Simulation summary

Q: What does r²SCAN+rVV10 give for the etch step (*N)2(*NH)SiF + SF4(g) → (*N)2SiF2 + *NH(SF3) (SF4 breaking the Si-N back bond (to *NH)) on β-Si3N4(0001) with 6.0 NH2 and 6.0 NH per nm² (1.50 nm² cell)?
A: The change in zero-point energy from the separated reactants to the product is 0.04 eV.

Q: What does harmonic transition-state theory on optB88-vdW//rev-vdW-DF2 give for the reaction Ru(Me-amd)* → Ru* + Me-amd* on Ru(0001) (Me-amd: N,N'-dimethylacetamidinate) (remark: the same calculation in rev-vdW-DF2 missed its lab check on barriers)?
A: The log₁₀ of the forward rate constant kf (s⁻¹) at 200 °C is 10.4, the log₁₀ of the forward rate constant kf (s⁻¹) at 300 °C is 10.8, the log₁₀ of the forward rate constant kf (s⁻¹) at 400 °C is 11.1 and the log10(k_rev/s⁻¹) at 300 °C, per site at unit coverages is 8.3.

Q: What does ωB97X-D3(BJ) give for gaseous NbCl5(AsH3)⁻ (doublet, anion of: (arsine)pentachloroniobium)?
A: The max. bond angle Cl-Nb-Cl is 173 deg.

Task: estimate the r²SCAN+rVV10 result for the reaction Si-H* + HfI4 → Si-I* + HfHI3 on Si(100)-(2×1):H with one H per dimer atom (slab cell with a surface area of 1.18 nm²).
Answer: Si–I separation at the saddle point for the bond that forms 2.67 angstrom, Hf–H separation at the saddle point for the bond that forms 1.89 angstrom, Si–H separation at the saddle point for the bond that breaks 2.00 angstrom, Hf–I separation at the saddle point for the bond that breaks 2.93 angstrom, lower bound on the saddle-point imaginary frequency 50 cm-1 and ΔE_ZPE of the transition state with respect to the isolated reactants -0.03 eV

Q: What does r²SCAN+rVV10//rev-vdW-DF2 give for c-[CH₂CH₂CHCHCH] adsorbed on Mo₅Si₃(110) with Si termination (remark: the same calculation in rev-vdW-DF2 missed its lab check)?
A: The ΔEf [CH₄(g)/H₂(g) reference] is 4.69 eV.

Task: estimate the r2SCAN result for an O atom (bonded to 1 Ga and 3 Zn at 1.87 to 2.15 Å) in InGaZnO₄ (amorphous) (melt-quench model no. 2, without defects) (remark: such values missed their lab check; a learned potential made the glass).
Answer: ¹⁷O C_Q 2.59 MHz and ηQ 0.87

Q: What does optB88-vdW//rev-vdW-DF2 give for HCOOH* → CHOH* + O* on Mo(110) already carrying 7.1 × 10¹⁴ F adatoms/cm² (lateral cell area: 1.12 nm²) (remark: not checked against measurements; the layer rearranges into a higher form than its reference, and a lower one may exist)?
A: The reaction energy at infinite separation of the adsorbed species is -0.66 eV.

Q: What does r²SCAN+rVV10 give for one Pt atom on free-standing monolayer h-BN with a 21.8° tilt boundary of pentagons and heptagons, with N-N bonds (at the transition state for passing through)?
A: The vertical displacement from the sheet midplane, upward positive is 1.01 angstrom, the Bader charge on the Pt atom is 0.39 e, the Hirshfeld magnetic moment of Pt is 0.00 μ_B, the total spin magnetic moment is 0 μ_B, the closest Pt–N distance is 1.96 angstrom and the closest Pt–B distance is 2.09 angstrom.

Q: What does rev-vdW-DF2//r²SCAN+rVV10 give for the reaction O-H* + PCl3 → O-PCl2* + HCl on amorphous Al2O3 with 7.2 OH per nm² (1.11 nm² cell) (remark: r2SCAN+rVV10 missed its lab check on barriers; a lower path may exist; one patch of a glass that a learned potential made; other bonds change too; the slab has a lower form)?
A: The ETS relative to the separated reactants is 0.11 eV.

Q: What does HSE06 on r²SCAN geometries give for an In atom (bonded to 5 O; 3.92 Å from the defect) at interstitial H (charge -1; as H on metal; nearest metals In at 1.9 Å, In at 2.1 Å, In at 2.9 Å, In at 3.2 Å and In at 3.7 Å) in amorphous 3:1:1 indium-gallium-zinc oxide (remark: such values missed their lab check, which had only other elements; a learned potential made the glass; usually not the lowest form at this charge; includes a lasting rearrangement of the glass)?
A: The ¹¹⁵In nuclear quadrupole coupling constant (C_Q) is -178 MHz.

Q: What does PBE0-D3(BJ)//ωB97X-D3(BJ) give for H atom loss from gaseous GaH(NH₃) to form Ga(NH₃) (remark: not checked against measurements)?
A: The bond dissociation energy D_0 is 2.71 eV.

Q: What does RPBE//rev-vdW-DF2 give for the surface reaction BO(ads) → B(ads) + O(ads) on Si-terminated TaSi₂(101̄2) (remark: not checked against measurements; the surface itself rearranges)?
A: The reaction energy at infinite separation of the adsorbed species is -0.57 eV.

Q: What does ωB97M-V//ωB97X-D3(BJ) give for the loss of SiH₃ from Si₂H₅Cl to give SiH₂Cl in the gas phase (parent molecule: chlorodisilane) (remark: not checked against measurements)?
A: The bond dissociation energy D_0 is 3.28 eV.

Q: What does optB88-vdW//rev-vdW-DF2 give for CCHCHCCCHCC on Ir(211) (remark: the same calculation in rev-vdW-DF2 missed its lab check)?
A: The ΔEf [CH₄(g)/H₂(g) reference] is 9.05 eV.

Task: estimate the r²SCAN on r²SCAN+rVV10 geometries result for reacted CF2 (split into CHF (with H from the slab, on O) and F (on Hf)) on hydroxylated monoclinic HfO2(-111), with 2.3 terminal OH and 2.3 bridging OH per nm² (coverage 0.76 per nm²) (remark: other products may be lower).
Answer: adsorbate-induced vacuum level shift relative to the adsorbate-free surface 0.01 eV

Q: What does harmonic transition-state theory on RPBE//rev-vdW-DF2 give for decomposition of adsorbed RhCl(CO)₂ to adsorbed RhCl(CO) and adsorbed CO on Rh(111) with 23.8 preadsorbed B atoms per nm² (lateral cell area: 1.01 nm²) (remark: the layer has a lower arrangement that the search missed; the barrier may be too high, as the path starts above the reactants' lowest state; the surface itself rearranges; the layer rearranges into a lower form than its reference; may be too fast, as any rise to the separated fragments isn't counted)?
A: The log10 of the reactive sticking coefficient at 300 °C is 0.0.

Task: estimate the HSE06 on r²SCAN geometries result for an O atom (bonded to 1 In and 2 Ga; 3.04 Å from the defect) at an O vacancy holding one H (charge +1; as H on metal; the missing O was bonded to 3 Ga and 1 Zn; nearest metals Ga at 1.8 Å, Ga at 2.2 Å, Ga at 2.3 Å, Zn at 2.3 Å and Ga at 2.9 Å) in amorphous 1:3:2 indium-gallium-zinc oxide (remark: such values missed their lab check; a learned potential made the glass).
Answer: ¹⁷O C_Q 4.33 MHz

Q: What does rev-vdW-DF2 give for the reaction Al(C2H5)3F* → Al(C2H5)2F* + C2H5* on Al/Rh-terminated RhAl(110)?
A: The stretched Al-C bond length in the TS geometry (bond breaking) is 3.16 angstrom, the magnitude of the TS imaginary frequency with the slab atoms held fixed is 114 cm-1, the Q_ads^TS (Bader, net) is -0.41 e and the ZPE correction to the forward barrier is -0.02 eV.

Q: What does r²SCAN + spin-orbit coupling + Boltzmann transport with a constant mean free path give for Sc₃PbC (Pm3̄m) (crystal structure from r2SCAN) (remark: not checked against measurements)?
A: The orbital MR (B ⊥ I, Bλ = 100 T nm, three-axis average) is 0.17 %, the orbital MR (B ⊥ I, Bλ = 1000 T nm, three-axis average) is 11 %, the three-axis-averaged longitudinal orbital magnetoresistance at Bλ = 100 T·nm is 0.031 % and the three-axis-averaged longitudinal orbital magnetoresistance at Bλ = 1000 T·nm is 1.1 %.

Q: What does harmonic transition-state theory on r²SCAN+rVV10//rev-vdW-DF2 give for the reaction SiIN(C(CH3)(NCH(CH3)2))(CH(CH3)2)* → iPr-amd* + SiI* on Ni/Si-terminated NiSi(111) (iPr-amd: N,N'-diisopropylacetamidinate) (remark: the same calculation in rev-vdW-DF2 missed its lab check on barriers; the saddle has no imaginary mode on a rigid slab; the saddle is mainly another motion than the bond's breaking)?
A: The log10(k_rev/s⁻¹) at 300 °C, per site at unit coverages is 0.6.

Q: What does r²SCAN+rVV10 give for AlCl₃ on bare, buckled-dimer Si₀.₅Ge₀.₅(100) with p(2×2) periodicity (molecularly adsorbed at 0.82 per nm²) (remark: one random arrangement of the alloy)?
A: The Bader charge on the adsorbate (net, positive for electron loss) is -0.13 e and the vacuum-level change caused by the adsorbate is 0.53 eV.

Task: estimate the scalar-relativistic LDA result for a neutral Br atom interacting with a neutral La atom in vacuum (lowest-lying state found, measured from the free-atom dissociation limit) (remark: not checked against measurements).
Answer: pair potential V(r) at r = 2.2 Å -3.872 eV and pair potential V(r) at r = 2.4 Å -5.105 eV

Task: estimate the r2SCAN result for Sr₃Sn₅ (Cmcm) (structure optimized with r2SCAN, axes chosen so that c > a > b).
Answer: vF (Fermi-surface average) 4.93 ×10⁵ m/s

Task: estimate the ωB97M-V//ωB97X-D3(BJ) result for the gas-phase dissociative ionization e⁻ + SiMe2Br2 → SiMeBr2⁺ + CH3 + 2 e⁻ (remark: not checked against measurements).
Answer: thermochemical threshold at 0 K 11.02 eV